First-principles data

Calculations on a sheet of PbZnSeTe (P3m1) (2 layers) with r2SCAN+D3(BJ) yield a cleavage energy E$_{cl}$ of 0.27 J m-2. With r2SCAN+D3(BJ), we obtain for a two-dimensional (2D) nanosheet of H$_{2}$Cd$_{2}$O$_{3}$ (P$\bar{3}$m1) (1 layer) a cleavage energy E$_{cl}$ of 0.50 J m-2. With r2SCAN+D4+SOC, we obtain for a two-dimensional (2D) nanosheet of indium monotelluride (R$\bar{3}$m) (1 layer) a cleavage energy E$_{cl}$ of 0.19 J m-2. With rVV10, we obtain for a two-dimensional (2D) nanosheet of sodium hexachloropalladate(IV) (R$\bar{3}$) (3 layers) a cleavage energy E$_{cl}$ of 0.29 J m-2. With r2SCAN+rVV10, we obtain for a two-dimensional (2D) nanosheet of SnZnS$_{2}$ (P6$_{3}$mc) (2 layers) a cleavage energy E$_{cl}$ of 0.95 J m-2. With r2SCAN+D3(BJ)-ATM, we obtain for a two-dimensional (2D) nanosheet of In$_{2}$Sb$_{4}$Se$_{4}$Te$_{5}$ (Cm) (1 layer) a cleavage energy E$_{cl}$ of 0.25 J m-2. Calculations on a two-dimensional (2D) nanosheet of GaSeF (Pnnm) (1 layer) with r2SCAN+D3(BJ) yield a cleavage energy E$_{cl}$ of 0.38 J m-2. Calculations on a two-dimensional (2D) nanosheet of RhSbSe$_{4}$ (C2/m) (1 layer) with PET-MAD-S 1.6+D3(BJ) (machine-learned potential) yield a cleavage energy E$_{cl}$ of 0.39 J m-2. Calculations on a two-dimensional (2D) nanosheet of Hf$_{2}$TaS$_{4}$Se$_{2}$ (C2/m) (2 layers) with rVV10 yield a cleavage energy E$_{cl}$ of 0.41 J m-2. Calculations on a sheet of HfZrS4 (C2/m) (2 layers) with HSE06+D3 yield a cleavage energy E$_{cl}$ of 0.25 J m-2. Calculations on a sheet of InGa3Se4 (Cm) (2 layers) with SevenNet-l3i5+D3(BJ) (machine-learned potential) yield a cleavage energy E$_{cl}$ of 0.30 J m-2. With r2SCAN+rVV10, we obtain for a two-dimensional (2D) nanosheet of YHBrI (P$\bar{3}$m1) (3 layers) a cleavage energy E$_{cl}$ of 0.24 J m-2. Calculations on a two-dimensional (2D) nanosheet of WMo$_{4}$S$_{4}$Se$_{6}$ (Cm) (2 layers) with r2SCAN+D3(BJ) yield a cleavage energy E$_{cl}$ of 0.46 J m-2. With r2SCAN+rVV10, we obtain for a two-dimensional (2D) nanosheet of PtInF$_{6}$ (C2/m) (1 layer) a cleavage energy E$_{cl}$ of 0.30 J m-2. Calculations on a two-dimensional (2D) nanosheet of manganese(II) fluorosulfate (P$\bar{3}$) (3 layers) with rVV10 yield a cleavage energy E$_{cl}$ of 0.21 J m-2. Calculations on a two-dimensional (2D) nanosheet of Bi$_{2}$Sb$_{2}$STe$_{5}$ (Cm) (1 layer) with r2SCAN+D3(BJ) yield a cleavage energy E$_{cl}$ of 0.31 J m-2. Calculations on a two-dimensional (2D) nanosheet of CaMgP$_{2}$Se$_{6}$ (R3) (4 layers) with r2SCAN+D3(BJ) yield a cleavage energy E$_{cl}$ of 0.28 J m-2. With HSE06+D3, we obtain for a sheet of In2Ga6Se7S (Cm) (1 layer) a cleavage energy E$_{cl}$ of 0.19 J m-2. With rev-vdW-DF2, we obtain for a two-dimensional (2D) nanosheet of InSnCrF$_{6}$ (P3) (1 layer) a cleavage energy E$_{cl}$ of 0.38 J m-2. Calculations on a two-dimensional (2D) nanosheet of LiAlP$_{2}$S$_{6}$ (C2/c) (2 layers) with HSE06+D3 yield a cleavage energy E$_{cl}$ of 0.20 J m-2. Calculations on a two-dimensional (2D) nanosheet of InGaSTe (P$\bar{3}$m1) (1 layer) with rVV10 yield a cleavage energy E$_{cl}$ of 0.34 J m-2. With r2SCAN+D3(BJ), we obtain for a two-dimensional (2D) nanosheet of Ta$_{2}$W$_{2}$O$_{11}$ (R$\bar{3}$m) (1 layer) a cleavage energy E$_{cl}$ of 0.58 J m-2. Calculations on a sheet of HfZrSSe3 (Cm) (1 layer) with PET-MAD-S 1.6+D3(BJ) (machine-learned potential) yield a cleavage energy E$_{cl}$ of 0.34 J m-2. With rVV10, we obtain for a two-dimensional (2D) nanosheet of PoHgSe$_{2}$ (C2/m) (2 layers) a cleavage energy E$_{cl}$ of 0.59 J m-2.